[r2SCAN] CaNiCuZn (space group R3m): magnitude of e²qQ/h at the Ni site = 12.2 MHz, position of the highest-frequency peak in the nickel NQR spectrum = 6.11 MHz, EFG tensor eigenvalue V_zz for Cu = 5.82 ×10²¹ V/m², Cu quadrupolar asymmetry parameter η_Q = 0.00, magnitude of e²qQ/h at the Cu site = 31.0 MHz, position of the highest-frequency peak in the copper NQR spectrum = 15.5 MHz
[r2SCAN+rVV10] KYMgCl₆ (space group P3̄1c): magnitude of e²qQ/h at the Cl site = 8.54 MHz, position of the highest-frequency peak in the chlorine NQR spectrum = 4.39 MHz
[r2SCAN] YNi₃AlB (space group P6/mmm): magnitude of e²qQ/h at the Al site = 7.98 MHz, position of the highest-frequency peak in the aluminum NQR spectrum = 2.39 MHz, EFG tensor eigenvalue V_zz for B = -0.06 ×10²¹ V/m², B quadrupolar asymmetry parameter η_Q = 0.00, magnitude of e²qQ/h at the B site = 0.054 MHz, position of the highest-frequency peak in the boron NQR spectrum = 0.027 MHz
[r2SCAN+U+rVV10] CuSb₂F₈ (space group C2/m): magnitude of e²qQ/h at the Sb site = 359 MHz, position of the highest-frequency peak in the antimony NQR spectrum = 99.8 MHz
[r2SCAN+U] CoMoF₆ (space group R3̄): magnitude of e²qQ/h at the Mo site = 9.23 MHz, position of the highest-frequency peak in the molybdenum NQR spectrum = 2.77 MHz, EFG tensor eigenvalue V_zz for F = 10.4 ×10²¹ V/m², F quadrupolar asymmetry parameter η_Q = 0.16
[r2SCAN+U] Sr₂CoSnO₆ (space group P4/mmm): magnitude of e²qQ/h at the Co site = 127 MHz, position of the highest-frequency peak in the cobalt NQR spectrum = 27.2 MHz, EFG tensor eigenvalue V_zz for Sn = 8.66 ×10²¹ V/m², Sn quadrupolar asymmetry parameter η_Q = 0.04
[r2SCAN] CrCo2ZnN (space group P4/mmm): magnitude of e²qQ/h at the Co site = 37.3 MHz, position of the highest-frequency peak in the cobalt NQR spectrum = 7.99 MHz, EFG tensor eigenvalue V_zz for Zn = 1.06 ×10²¹ V/m², Zn quadrupolar asymmetry parameter η_Q = 0.00, magnitude of e²qQ/h at the Zn site = 3.12 MHz, position of the highest-frequency peak in the zinc NQR spectrum = 0.935 MHz
[r2SCAN+rVV10] C₁₁H₈BrNO₃ (space group P1̄): magnitude of e²qQ/h at the Br site = 548 MHz, position of the highest-frequency peak in the bromine NQR spectrum = 274 MHz
[r2SCAN+rVV10] In₃IBr₂ (space group I4/mmm): magnitude of e²qQ/h at the Br site = 0.701 MHz, position of the highest-frequency peak in the bromine NQR spectrum = 0.350 MHz
[r2SCAN] Ag₂ZnAl (space group Pmm2): magnitude of e²qQ/h at the Al site = 5.47 MHz, position of the highest-frequency peak in the aluminum NQR spectrum = 1.64 MHz
[r2SCAN] Bi₄Au₃O₁₂ (space group Im3̄): magnitude of e²qQ/h at the O site = 8.92 MHz, position of the highest-frequency peak in the oxygen NQR spectrum = 2.64 MHz
[r2SCAN] Na2MnNp2S6 (space group C2/m): magnitude of e²qQ/h at the Mn site = 25.8 MHz, position of the highest-frequency peak in the manganese NQR spectrum = 7.49 MHz
[r2SCAN] Pt₂Cu₂Ge (space group R3̄m): magnitude of e²qQ/h at the Ge site = 34.7 MHz, position of the highest-frequency peak in the germanium NQR spectrum = 5.79 MHz
[r2SCAN+rVV10] NaBiGeCl₆ (space group P4₂nm): magnitude of e²qQ/h at the Bi site = 56.9 MHz, position of the highest-frequency peak in the bismuth NQR spectrum = 9.23 MHz, EFG tensor eigenvalue V_zz for Ge = -1.19 ×10²¹ V/m², Ge quadrupolar asymmetry parameter η_Q = 0.23, magnitude of e²qQ/h at the Ge site = 5.66 MHz, position of the highest-frequency peak in the germanium NQR spectrum = 0.939 MHz
[r2SCAN+rVV10] La6ZnN2 (space group I4/mmm): magnitude of e²qQ/h at the N site = 0.782 MHz, position of the highest-frequency peak in the nitrogen NQR spectrum = 0.587 MHz
[r2SCAN] CaScIn (space group Pnma): magnitude of e²qQ/h at the Sc site = 6.41 MHz, position of the highest-frequency peak in the scandium NQR spectrum = 1.28 MHz, EFG tensor eigenvalue V_zz for In = -3.97 ×10²¹ V/m², In quadrupolar asymmetry parameter η_Q = 0.58, magnitude of e²qQ/h at the In site = 74.1 MHz, position of the highest-frequency peak in the indium NQR spectrum = 12.0 MHz
[r2SCAN] Y3Zr2TaN6 (space group C2/m): magnitude of e²qQ/h at the Ta site = 139 MHz, position of the highest-frequency peak in the tantalum NQR spectrum = 26.6 MHz
[r2SCAN] Zr2TiNiPd3As4 (space group Pm): magnitude of e²qQ/h at the Ni site = 14.3 MHz, position of the highest-frequency peak in the nickel NQR spectrum = 7.19 MHz
[r2SCAN] Ca2InN (space group R-3m): magnitude of e²qQ/h at the In site = 185 MHz, position of the highest-frequency peak in the indium NQR spectrum = 30.8 MHz, EFG tensor eigenvalue V_zz for N = 1.32 ×10²¹ V/m², N quadrupolar asymmetry parameter η_Q = 0.00, magnitude of e²qQ/h at the N site = 0.653 MHz, position of the highest-frequency peak in the nitrogen NQR spectrum = 0.490 MHz
[r2SCAN+U] InCrWO₆ (space group P3̄1c): magnitude of e²qQ/h at the O site = 2.90 MHz, position of the highest-frequency peak in the oxygen NQR spectrum = 0.777 MHz
[r2SCAN] GaHfF₅ (space group C2/c): magnitude of e²qQ/h at the Hf site = 2763 MHz, position of the highest-frequency peak in the hafnium NQR spectrum = 575 MHz
[r2SCAN] strontium borohydride (space group Pbcn): magnitude of e²qQ/h at the B site = 0.206 MHz, position of the highest-frequency peak in the boron NQR spectrum = 0.112 MHz
[r2SCAN] SrTaRuAs₂ (space group I4̄m2): magnitude of e²qQ/h at the Ta site = 1707 MHz, position of the highest-frequency peak in the tantalum NQR spectrum = 366 MHz, EFG tensor eigenvalue V_zz for Ru = 10.1 ×10²¹ V/m², Ru quadrupolar asymmetry parameter η_Q = 0.00, magnitude of e²qQ/h at the Ru site = 112 MHz, position of the highest-frequency peak in the ruthenium NQR spectrum = 33.7 MHz
[r2SCAN] CoRh₆Pd (space group C2/m): magnitude of e²qQ/h at the Pd site = 16.1 MHz, position of the highest-frequency peak in the palladium NQR spectrum = 4.77 MHz